DFT results

compound	space group	system	functional	result
Sc2AgAl2	P4/mbm, no. 127	Au atom occupying an Ag lattice site, 1 out of 6	DFT (PBEsol)	average DOS within approximately ±0.4 eV of the Fermi level 0.711 states/eV per atom
CaCu6O8	Fm-3m, no. 225	Cl atom occupying an O lattice site, 1 out of 32	r2SCAN meta-GGA	substitution energy 1.72 eV